First-principles data

| Crystal | Space group | Case | Functional | Remark | Result |
|---|---|---|---|---|---|
| AgVO3 | Im-3 | - | r²SCAN | doubtful: the average over energy may be far from the value at the Fermi level itself, and can even change the other way | electronic DOS in a window of about ±0.4 eV centered on the Fermi energy 0.336 states/eV per atom |
| HfTa5C6 | #123 | neutral tantalum vacancy (V_Ta) (site 1 of 3), 48-atom cell | GGA-PBEsol | - | electronic DOS in a window of about ±0.4 eV centered on the Fermi energy 0.280 states/eV per atom |
| V2W3C2N3 | #156 | tungsten-site antimony (Sb_W) (site 3 of 3), 1 in 12 | HSE12 | - | electronic DOS in a window of about ±0.4 eV centered on the Fermi energy 0.145 states/eV per atom |
| Ti4Pd5Zn | P4/mmm | - | GGA-PBEsol | - | electronic DOS in a window of about ±0.4 eV centered on the Fermi energy 0.992 states/eV per atom |
| Zr3Au2In | #123 | zirconium-site hafnium (Hf_Zr) (next to 4 Au, 4 In and 4 Zr), 1 in 12 | GGA-PBEsol | - | electronic DOS in a window of about ±0.4 eV centered on the Fermi energy 0.877 states/eV per atom |
| Zr5ZnSn3 | #193 | zinc-site indium (In_Zn), 1 in 4 | HSE03 | - | electronic DOS in a window of about ±0.4 eV centered on the Fermi energy 0.611 states/eV per atom |
| PtNiSi | #129 | silicon-site indium (In_Si), 1 in 8 | HSE03 | - | electronic DOS in a window of about ±0.4 eV centered on the Fermi energy 0.118 states/eV per atom |
| Mg2Au4AgAl | #166 | - | GGA-PBEsol | - | electronic DOS in a window of about ±0.4 eV centered on the Fermi energy 0.260 states/eV per atom |
| ZnSbN | #8 | zinc-site cadmium (Cd_Zn) (site 2 of 2), 1 in 10 | r²SCAN+D3(BJ) | doubtful: the cell isn't fully relaxed | electronic DOS in a window of about ±0.4 eV centered on the Fermi energy 0.171 states/eV per atom |
| Au5Sb3 | #25 | - | r²SCAN | doubtful | electronic DOS in a window of about ±0.4 eV centered on the Fermi energy 0.329 states/eV per atom |
| Y5Ir2Sb | #69 | neutral antisite iridium on the antimony sublattice (Ir_Sb), 32-atom cell | BEEF-vdW | - | electronic DOS in a window of about ±0.4 eV centered on the Fermi energy 0.873 states/eV per atom |
| PtTe | #166 | platinum-site beryllium (Be_Pt), 1 in 14 | HSE | - | electronic DOS in a window of about ±0.4 eV centered on the Fermi energy 0.378 states/eV per atom |
| La4NiGa3 | #25 | lanthanum-site yttrium (Y_La) (9-fold site), 1 in 16 | GGA-PBEsol | - | electronic DOS in a window of about ±0.4 eV centered on the Fermi energy 0.996 states/eV per atom |
| TiCu3O4 | #8 | - | r²SCAN+rVV10 | - | electronic DOS in a window of about ±0.4 eV centered on the Fermi energy 0.478 states/eV per atom |
| ZnAl5 | #10 | - | r²SCAN | - | electronic DOS in a window of about ±0.4 eV centered on the Fermi energy 0.333 states/eV per atom |
| BaMgCu2Si2 | #164 | copper-site zinc (Zn_Cu), 5.56% Zn | GGA-PBEsol | - | electronic DOS in a window of about ±0.4 eV centered on the Fermi energy 0.442 states/eV per atom |
| Hf2Zr2C3O | R-3m | - | HSE | - | electronic DOS in a window of about ±0.4 eV centered on the Fermi energy 0.247 states/eV per atom |
| Ba3In2Ge4 | C2/m | As substituting for Ge (next to 3 In), 1 in 12 | optB88-vdW | - | electronic DOS in a window of about ±0.4 eV centered on the Fermi energy 0.303 states/eV per atom |
| Au3Ag7Zn | #143 | gold-site copper (Cu_Au), 1 in 9 | HSE | doubtful | electronic DOS in a window of about ±0.4 eV centered on the Fermi energy 0.208 states/eV per atom |
| MnRu2As | #123 | neutral interstitial hydrogen atom (H_i), 32-atom cell | r²SCAN+rVV10 | - | electronic DOS in a window of about ±0.4 eV centered on the Fermi energy 0.505 states/eV per atom; spin polarization near the Fermi level 67.95 %; total magnetic moment per cell 31.2 μB; largest single-site spin moment (m_max) 3.647 μB |
| Ca3Cu3Zn8 | #12 | neutral copper vacancy (V_Cu) (4-fold site), 28-atom cell | GGA-PBEsol | - | electronic DOS in a window of about ±0.4 eV centered on the Fermi energy 0.410 states/eV per atom |
| Np4SO3 | #221 | sulfur-site bromine (Br_S), 1 in 4 | r²SCAN | doubtful | electronic DOS in a window of about ±0.4 eV centered on the Fermi energy 1.222 states/eV per atom; spin polarization near the Fermi level 55.23 % |
| Sr3HfNb2O9 | #123 | - | AM05 | - | electronic DOS in a window of about ±0.4 eV centered on the Fermi energy 0.171 states/eV per atom |
| InGa4P2Sb3 | R3m | neutral P interstitial, 30-atom cell | MS0 | - | electronic DOS in a window of about ±0.4 eV centered on the Fermi energy 0.124 states/eV per atom |